- oxidative attack of Cl2 on the In–As bond of the In(OH)2(H2O)–AsH2 cluster model of InAs in water, 3 further explicit waters, etchant at 1 mol/L, multistep oxidation: r2SCAN-D4/SMD//B3LYP-D4 (remark: this method missed its lab check; another path, with a much lower barrier, may be taken instead; rough, as its top isn't a saddle; the metal has fewer neighbors than in many solids, so may react far more easily than its film; the metal may hold too few waters; ωB97M-V's barriers on metals are below measured ones) free energy of activation ΔG_act (25 °C, max. rise from reactants or any prior minimum) 1.9 kJ mol⁻¹, log10 of the pseudo-first-order Eyring rate constant per bond in s⁻¹ at 25 °C and 1 mol/L etchant 12.5
- am-In2O3, In atom (bonded to 6 O; 2.85 Å from the defect) at interstitial H (charge -1; as a hydroxyl; nearest metals In at 2.5 Å, In at 2.7 Å, In at 2.8 Å, In at 2.9 Å and In at 2.9 Å): HSE06 on r2SCAN geometries (remark: such values missed their lab check, which had only other elements; a learned potential made the glass; it may ionize in a larger cell; metals trap two of the electrons, and in HSE06 such forms are almost never as stable as charge +1; includes a lasting rearrangement of the glass; the sign means little, as η is near 1) C_Q(¹¹⁵In) -94 MHz